Computed values

## tetragonal CaBaSb (P4/nmm, No. 129), (100)-oriented surface, thickness t = 12.3 Å
DFT-LDA results
work function: 1.70 eV

## ScIn2Hf4N7 (C2/m), Pb substituting for In, 1 in 4
r2SCAN meta-GGA results
density of states within about 0.4 eV of the Fermi level: 0.175 states/eV per atom

## ScLiSi2O6 pyroxene (C2/c, No. 15)
r2SCAN+D3(BJ)-ATM results
calculated widest gap near the Fermi level: 5.655 eV
calculated gap between filled and empty levels: 5.655 eV

## Sr2Ir3AuGa4 (C222), Ge substituting for Ga (site 1 of 3), 1 in 12
r2SCAN meta-GGA results
lattice constant a: 6.249 Å
lattice constant b: 6.053 Å
lattice constant c: 10.30 Å
mean distance from the doped site to its 4 nearest neighbours: 2.489 Å
change in volume per atom: 0.240 %

## Y4Ga2O (I4/mmm), (100) surface, 4.5 Å film
HISS+SOC results
calculated band gap: 0.16 eV

## BaBi2Al2O7 (R32), As substituting for Bi, 1 in 8
HSE06 hybrid DFT results
lattice constant a: 5.492 Å
lattice constant c: 24.28 Å
mean distance from the doped site to its 3 nearest neighbours: 1.770 Å
change in volume per atom: -1.144 %

## Zr3S2Se3Te, neutral selenium-on-zirconium antisite (next to 1 S, 4 Se and 1 Te) in a sheet, supercell of 27 atoms
DFT (PBEsol) results
remark: doubtful
work function: 5.11 eV

## Ba2MgSbO6 (Fm-3m), Mn substituting for Sb, 1 in 4
HSE03 results
remark: doubtful: the cells may be in different spin or electronic states, so their differences needn't come from the stated change
density of states within about 0.4 eV of the Fermi level: 0.328 states/eV per atom

## orthorhombic Zn3Mg2S4Se (Imm2, No. 44), (100)-oriented surface, thickness t = 7.8 Å
r2SCAN meta-GGA results
electron affinity: 3.24 eV

## monoclinic Al3InSc3N7 (Cm, No. 8), neutral oxygen interstitial defect, supercell of 42 atoms
GW (G0W0 from PBE) results
calculated widest gap near the Fermi level: 2.896 eV
calculated gap between filled and empty levels: 2.896 eV

## trigonal MoTiSe3Te (P3m1, No. 156), sulfur incorporated on the selenium sublattice (site 2 of 3), 1 out of 12
vdW-DF3-opt2 results
density of states within about 0.4 eV of the Fermi level: 0.379 states/eV per atom

## cubic ordered LaIn0.5Ga0.5 (Fm-3m, No. 225), (110)-oriented surface, thickness t = 13.5 Å
rev-vdW-DF2 results
work function: 3.33 eV

## orthorhombic ordered Mg0.5Hg0.5S (Pmn2_1, No. 31)
PBEsol+D3 results
calculated band gap: 0.90 eV

## tetragonal PTO (P4mm, No. 99), tantalum incorporated on the lead sublattice, 1 out of 8
r2SCAN meta-GGA results
remark: doubtful
net spin moment of the cell: 0.111 μB
largest spin moment on one atom: 0.013 μB

## InGa3Se4 (Cm)
DFT-LDA results
calculated smallest direct gap: 0.597 eV

## La2Sc2Bi2P (I4/mmm), (100) surface, 4.8 Å film
DFT (PBEsol) results
work function: 3.07 eV

## trigonal SnPd3Mg2 (P-3m1, No. 164), (10-10)-oriented surface, thickness t = 3.9 Å
HSE06 hybrid DFT results
work function: 3.47 eV

## rhombohedral ZnHg2MgS4 (R3m, No. 160)
SevenNet-l3i5 (machine-learned potential) results
lowest optical phonon at the zone centre (negative if imaginary): 24.05 cm⁻¹

## ε-titanium monoxide, rhodium incorporated on the titanium sublattice (3-fold site), 1 out of 18
SOGGA results
remark: doubtful: it includes the strain energy of another functional's geometry
substitution energy: 4.00 eV

## monoclinic CrTa2S6 (C2/m, No. 12), free-standing 2D crystal, 1L nanosheet
r2SCAN+D3(BJ) results
density of states within about 0.2 eV of the Fermi level: 0.270 states/eV per atom
spin polarisation near the Fermi level: -47.50 %
largest spin moment on one atom: 2.657 μB

## monoclinic CdCuCsSe2 (C2/m, No. 12), neutral cadmium vacancy, supercell of 30 atoms
DD-r2SCANH results
calculated widest gap near the Fermi level: 2.333 eV
calculated gap between filled and empty levels: 2.333 eV

## tetragonal MoW2Ta (P4mm, No. 99), (110)-oriented surface, thickness t = 4.5 Å
DFT (PBEsol) results
work function: 4.60 eV

## tetragonal MgCaGe (P4/nmm, No. 129), (100)-oriented surface, thickness t = 13.1 Å
HSE12s results
electron affinity: 2.99 eV

## Cd2HfSnO6 (R3), In substituting for Sn, 1 in 4
optPBE-vdW results
remark: doubtful: the moment doesn't fit the electron count, so bands are partly filled on this k-mesh
net spin moment of the cell: 0.810 μB
largest spin moment on one atom: 0.048 μB